Computed values

tetragonal MnAlSn in #107 | LDA+SOC (remark: doubtful: the gap is so narrow that the bands may be inverted) | harmonic average of the effective mass of holes over crystal directions: 1.706 m₀
rhombohedral KHSe in #160 | DFT-PBEsol | harmonic average of the effective mass of holes over crystal directions: 0.750 m₀ | single-crystal elastic constant C11: 24.70 GPa | single-crystal elastic constant C12: 14.42 GPa | single-crystal elastic constant C13: 9.27 GPa | single-crystal elastic constant C33: 18.18 GPa
orthorhombic CsRb$_{3}$Br$_{3}$I in #38 | r2SCAN+D3(BJ)-ATM (remark: doubtful) | harmonic average of the effective mass of holes over crystal directions: 1.946 m₀
tetragonal ScAsO$_{4}$ in #88 | DFT-r2SCAN | harmonic average of the effective mass of holes over crystal directions: 1.696 m₀ | maximum phonon frequency at Γ (simulation cell): 817.1 cm-1
rhombohedral Ga$_{4}$SiGe$_{3}$O$_{14}$ in #166 | WC (remark: doubtful) | harmonic average of the effective mass of holes over crystal directions: 1.316 m₀
tetragonal Cs$_{2}$SeF$_{2}$Br$_{4}$ in #139 | DFT-r2SCAN | harmonic average of the effective mass of holes over crystal directions: 1.440 m₀ | maximum phonon frequency at Γ (simulation cell): 449.3 cm-1
trigonal MgZn$_{2}$P$_{2}$ in #164 | MS2 | harmonic average of the effective mass of holes over crystal directions: 0.308 m₀
trigonal Cs$_{2}$YLuS$_{4}$ in #164 | TM | harmonic average of the effective mass of holes over crystal directions: 0.671 m₀
rhombohedral Tl$_{3}$BiSe$_{3}$ in #160 | DFT-r2SCAN | harmonic average of the effective mass of holes over crystal directions: 0.443 m₀
rhombohedral YSc$_{2}$GaN$_{4}$ in #160 | DFT-PBEsol | harmonic average of the effective mass of holes over crystal directions: 0.655 m₀ | shear modulus (VRH average): 102.2 GPa | Young's modulus (Voigt–Reuss–Hill average): 261.9 GPa | single-crystal elastic constant C11: 369.3 GPa | single-crystal elastic constant C12: 132.4 GPa
tetragonal Na$_{2}$Mg$_{2}$SbAs in #99, 1 + 1 superlattice | DFT (LDA) | harmonic average of the effective mass of holes over crystal directions: 0.434 m₀
trigonal Mg$_{2}$Al$_{2}$S$_{3}$Te$_{2}$ in #164 | mTASK | harmonic average of the effective mass of holes over crystal directions: 0.387 m₀
trigonal Na$_{2}$Mg$_{2}$Si$_{2}$O$_{7}$ in #162 | DFT-r2SCAN (remark: doubtful) | harmonic average of the effective mass of holes over crystal directions: 1.740 m₀
rhombohedral CsSbTe$_{2}$ in #166 | DFT-HSE06 (remark: doubtful) | harmonic average of the effective mass of holes over crystal directions: 0.500 m₀
Ba3Hf2S7 in I4/mmm | optB88-vdW | harmonic average of the effective mass of holes over crystal directions: 0.786 m₀
triclinic Na$_{3}$LiZn$_{2}$Ge$_{2}$Se$_{8}$ in #1 | DFT-PBEsol | harmonic average of the effective mass of holes over crystal directions: 0.634 m₀ | shear modulus (VRH average): 8.93 GPa | Young's modulus (Voigt–Reuss–Hill average): 24.33 GPa | maximum phonon frequency at Γ (simulation cell): 326.4 cm-1 | Poisson's ratio ν$_{H}$ in the Hill approximation: 0.362 | v$_{L}$ (polycrystal): 3.242 km/s
tetragonal K$_{2}$SeCl$_{4}$ in #139 | LDA (VWN) (remark: doubtful) | harmonic average of the effective mass of holes over crystal directions: 5.812 m₀
rhombohedral Pb$_{3}$ZnSTe$_{3}$ in #160 | mTASK | harmonic average of the effective mass of holes over crystal directions: 0.195 m₀
rhombohedral KB$_{2}$SbO$_{6}$ in #148 | DFT-PBEsol (remark: doubtful) | harmonic average of the effective mass of holes over crystal directions: 3.234 m₀
orthorhombic Li$_{2}$SnGeSe$_{2}$S$_{2}$ in #42 | DFT-r2SCAN | harmonic average of the effective mass of holes over crystal directions: 0.539 m₀
orthorhombic SrCaMgP$_{2}$ in #36 | DFT-PBEsol | harmonic average of the effective mass of holes over crystal directions: 0.433 m₀ | shear modulus (VRH average): 32.00 GPa | Young's modulus (Voigt–Reuss–Hill average): 78.57 GPa | Poisson's ratio ν$_{H}$ in the Hill approximation: 0.228 | v$_{L}$ (polycrystal): 5.557 km/s | transverse sound velocity v$_{t}$ of the polycrystalline aggregate: 3.300 km/s
La2SiO5 in I41/amd | mBEEF (remark: doubtful) | harmonic average of the effective mass of holes over crystal directions: 2.942 m₀
rhombohedral ScIn$_{2}$AlN$_{4}$ in #166 | OFR2 | harmonic average of the effective mass of holes over crystal directions: 0.587 m₀
monoclinic Ba$_{2}$SrAl$_{2}$O$_{6}$ in #12 | DFT-PBEsol (remark: doubtful) | harmonic average of the effective mass of holes over crystal directions: 2.676 m₀